Simulation summary

Task: estimate the HSE06-D3(BJ)//r2SCAN+rVV10 result for the etch step (*Si)(*SiH)SiCl2 + Cl2(g) → (*SiH)SiCl3 + *SiCl (Cl2 breaking the Si-Si back bond; once the site has reacted with 1 HCl) on (110) surface of silicon with every outermost atom terminated by a single hydrogen atom (1.25 nm² slab model) (remark: r2SCAN+rVV10 missed its lab check on barriers; a lower path may exist).
Answer: ΔE‡ relative to the adsorbed reactants 1.29 eV, transition state energy E_TS referenced to the free reactants 1.04 eV, E_a,rev 5.15 eV and largest energy rise from any state to a later one on the reaction profile (overall barrier) 1.29 eV

Task: estimate the rev-vdW-DF2//r2SCAN+rVV10 result for the reaction O-H* + HBpin → O-B(pin)* + H2 (HBpin = pinacolborane) on amorphous SiO2 with 4.1 OH per nm² (1.45 nm² cell) (remark: r2SCAN+rVV10 missed its lab check on barriers; one patch of a glass that a learned potential made; the slab has a lower form).
Answer: transition-state energy relative to the adsorbed state 1.31 eV and ΔE_TS (vs. separated reactants) 0.33 eV